Simulation summary

We ran DFT (r2SCAN) on Pt2Ag3 (space group R-3m, rhombohedral) and found that its density of electronic states g(E) within roughly 0.2 eV on either side of the Fermi level is 0.365 states/eV per atom.

We ran optB88-vdW on MnFePdNi (space group P2/m) (remark: not the ground state) and found that its density of electronic states g(E) within roughly 0.2 eV on either side of the Fermi level is 0.888 states/eV per atom, its ⟨vF⟩ is 3.092 10⁵ m/s, its spin polarization near EF is -46.66 % and its largest atomic spin magnetic moment is 3.328 Bohr magnetons.

When MoIr3 (space group P63/mmc, hexagonal) (uniaxial [1-100] strain of +3%) is calculated with r²SCAN-L, the density of electronic states g(E) within roughly 0.2 eV on either side of the Fermi level is 0.673 states/eV per atom, the energy difference ΔE with respect to the unstrained lattice is 18.15 meV per atom and the σ (uniaxial, tension positive) is 13.22 GPa.

We ran SCAN on Zr4Mo2C3 (space group P3m1) (on the lattice of Ta4Mo2C3) and found that its density of electronic states g(E) within roughly 0.2 eV on either side of the Fermi level is 0.914 states/eV per atom.

When Hf2Zr2N3 (space group R3m, rhombohedral) (uniaxial [0001] strain of +0.8%) is calculated with DFT (PBEsol), the density of electronic states g(E) within roughly 0.2 eV on either side of the Fermi level is 0.633 states/eV per atom, the energy difference ΔE with respect to the unstrained lattice is 0.786 meV per atom and the σ (uniaxial, tension positive) is 2.563 GPa.

We ran HSE12 on rhombohedral silver antimony ditelluride and found that its density of electronic states g(E) within roughly 0.2 eV on either side of the Fermi level is 0.127 states/eV per atom.

When RuWO5 (space group Amm2) (+0.75% biaxial strain in the (100) plane) is calculated with DFT (PBEsol), the density of electronic states g(E) within roughly 0.2 eV on either side of the Fermi level is 0.241 states/eV per atom, the energy difference ΔE with respect to the unstrained lattice is 1.972 meV per atom and the direction-averaged in-plane stress σip (positive for tension) is 3.755 GPa.

When Y2ZnAl (space group P4/mmm, tetragonal) is calculated with DFT (r2SCAN), the density of electronic states g(E) within roughly 0.2 eV on either side of the Fermi level is 0.535 states/eV per atom, the ⟨vF⟩ is 3.913 10⁵ m/s, the G_VRH is 43.07 GPa, the Hill-averaged Young's modulus is 106.4 GPa, the elastic constant C11 is 98.51 GPa and the elastic constant C12 is 47.24 GPa.

We ran BEEF-vdW on CuSnSb2 (space group I-42d, tetragonal) (pressure: 4.5 GPa) and found that its density of electronic states g(E) within roughly 0.2 eV on either side of the Fermi level is 0.514 states/eV per atom.

When Sc2AgZn (space group Pmma, orthorhombic) is calculated with optB88-vdW, the density of electronic states g(E) within roughly 0.2 eV on either side of the Fermi level is 0.878 states/eV per atom.

We ran AM05 on Co2Ni3 (space group C2/m, monoclinic) and found that its density of electronic states g(E) within roughly 0.2 eV on either side of the Fermi level is 1.180 states/eV per atom, its spin polarization near EF is -72.63 % and its largest atomic spin magnetic moment is 1.657 Bohr magnetons.

We ran r²SCAN-L on Sr5La (space group P4/mmm, tetragonal) and found that its density of electronic states g(E) within roughly 0.2 eV on either side of the Fermi level is 1.588 states/eV per atom.

We ran DFT-LDA on CaAgBi2 (space group P4/nmm) and found that its density of electronic states g(E) within roughly 0.2 eV on either side of the Fermi level is 0.464 states/eV per atom, its G_VRH is 21.47 GPa, its Hill-averaged Young's modulus is 57.28 GPa, its elastic constant C11 is 90.92 GPa, its elastic constant C12 is 49.06 GPa and its elastic constant C13 is 40.58 GPa.

When Al5N3As2 (space group R3m, rhombohedral) is calculated with DFT (PBEsol), the density of electronic states g(E) within roughly 0.2 eV on either side of the Fermi level is 0.260 states/eV per atom.

We ran DFT (r2SCAN) on rocksalt yttrium monosulphide and found that its density of electronic states g(E) within roughly 0.2 eV on either side of the Fermi level is 0.443 states/eV per atom and its ⟨vF⟩ is 8.943 10⁵ m/s.

When W2Co3Ag3 (space group Amm2, orthorhombic) (+2.25% shear, axes [100] and [001]) is calculated with DFT-LDA, the density of electronic states g(E) within roughly 0.2 eV on either side of the Fermi level is 1.030 states/eV per atom.